DFT results

Formula & Space group & System & Method & Remark & Result \\
\hline
InAsSnS & R3m, No. 160 & - & PBEsol & - & volume 26.5 A^3/atom \\
La3Cu4Al4 & I-42m & Co substituting for Cu, 1 in 12 & HSE06 & - & density of electronic states g(E) within roughly 0.4 eV on either side of the Fermi level 0.477 states/eV per atom \\
BaAgBi & P4/nmm, No. 129 & (100) surface plane, 12.4 Å film & LDA & doubtful: it includes the strain energy of another functional's geometry & surface energy γ 0.74 J/m² \\
NiC4N6 & P42/mnm & Ga substituting for C, 1 in 16 & TASK & - & total spin moment per cell 7.008 μB; largest on-site spin moment 1.705 μB \\